[PBE] CoFe (Pm-3m), (110) surface, 7.9 Å film: net spin moment = 2.22 Bohr magnetons per atom
[LDA] VSeTe (P3̄m1, trigonal), nanosheet, layer count 1: net spin moment = 0.21 Bohr magnetons per atom
[r2SCAN] CrB, (001)-oriented film, slab thickness of about 9 Å (remark: doubtful): net spin moment = 0.25 Bohr magnetons per atom
[r2SCAN+rVV10] rhombohedral CrBr₃, nanosheet, 2L: net spin moment = 0.75 Bohr magnetons per atom
[PBEsol] Mn3IrN (R-3m) (remark: not the ground state): net spin moment = 1.69 Bohr magnetons per atom
[PBE] Ni (001) surface (Fm3̄m, cubic), slab thickness = 8.8 Å: net spin moment = 0.67 Bohr magnetons per atom
[PBEsol] Fe2Co (Fmmm), (100) surface, 7.0 Å film: net spin moment = 2.38 Bohr magnetons per atom
[r2SCAN] MoNi, (001) film, about 11 Å thick ({001} on the underlying tetragonal axes), with W for the outermost Mo: net spin moment = 0.41 Bohr magnetons per atom